When a Ga atom (bonded to 4 O; 3.48 Å from the defect) at an O vacancy (charge +2; the missing O was bonded to 1 In, 1 Ga and 1 Zn; nearest metals In at 2.2 Å, Zn at 2.7 Å, Ga at 2.8 Å, Zn at 3.0 Å and Zn at 3.2 Å) in low-density non-crystalline InGaZnO4 (mass density 5.24 g/cm³) is calculated with DFT (r2SCAN) (remark: such values missed their lab check; a learned potential made the glass), the ⁷¹Ga quadrupolar coupling constant C_Q is 16.9 MHz and the EFG asymmetry parameter η is 0.27.